When CoAl4B2O10 (space group P21/c) is calculated with r²SCAN+U, the Curie–Weiss temperature is 0.60 K.
When Y2ScGa2 (space group C2/m, No. 12) is calculated with r2SCAN, the C44 is 53.3 GPa, the C55 is 52.0 GPa, the C66 is 58.0 GPa, the C15 is -1.2 GPa, the C25 is 4.9 GPa and the C35 is -3.4 GPa.
We ran r²SCAN+rVV10 on La6Bi3SbAs2 (space group C2/m, No. 12) and found that its nearest-neighbour La–As distance is 3.11 angstrom, its nearest-neighbour La–Sb distance is 3.22 angstrom and its nearest-neighbour La–Bi distance is 3.25 angstrom.
When AgCu2SiS4 (space group I-42m, No. 121) is calculated with r2SCAN, the Ag-4d N(E_F) per eV per Ag atom is 0.43, the Cu-3d N(E_F) per eV per Cu atom is 1.04, the Si-3p N(E_F) per eV per Si atom is 0.049 and the S-3p N(E_F) per eV per S atom is 0.79.
When Ca2Ni4PtAs3 (space group P-4m2, No. 115) is calculated with r2SCAN, the reflectance at 450 nm is 50 %, the reflectance at 550 nm is 53 %, the reflectance at 633 nm is 58 % and the reflectance at 650 nm is 59 %.
When CaYAuSi3 (space group Fmmm, No. 69) is calculated with r2SCAN, the Ca-3d N(E_F) per eV per Ca atom is 0.49, the Y-4d N(E_F) per eV per Y atom is 0.85, the Au-5d N(E_F) per eV per Au atom is 0.066 and the Si-3p N(E_F) per eV per Si atom is 0.15.
When SrLaGa2 (space group P21/m, No. 11) is calculated with r2SCAN, the unscreened plasma frequency is 1.91 eV, the rms band velocity at the Fermi level is 2.97 ×10⁵ m/s, the λ × ρ_0 is 42.1 ×10⁻¹⁶ Ω m², the smallest principal plasma frequency is 1.33 eV, the largest principal value of ω_p is 2.44 eV and the resistivity scaling figure of merit ρλ for the best axis is 27.2 ×10⁻¹⁶ Ω m².
We ran r²SCAN+rVV10 on BaMnS2 (space group Cmcm, No. 63) and found that its pressure derivative of the band gap is -73.7 meV/GPa, its calculated slope of E_g versus the natural logarithm of volume is 3.71 eV, its calculated dE_g^dir/d ln V is 3.71 eV, its d ln M/d ln V is 0.22 and its bulk modulus B is 50.4 GPa.